Co1 Hf1 Ni1 Si2 (100) in I4̄m2, slab thickness = 7.4 Å by LDA => density of states within about 0.2 eV of the Fermi level 0.744 states/eV per atom
ordered W₀.₅Mo₀.₅N (100) in Imm2, slab thickness = 8.6 Å by r2SCAN => density of states within about 0.2 eV of the Fermi level 0.508 states/eV per atom
Hf4SeS3Te4 in P3m1, sheet, 1 layer by r2SCAN+rVV10 => density of states within about 0.2 eV of the Fermi level 0.130 states/eV per atom
Si3C2Ge in I-4m2, (100) surface, 9.8 Å film by PBEsol => density of states within about 0.2 eV of the Fermi level 0.134 states/eV per atom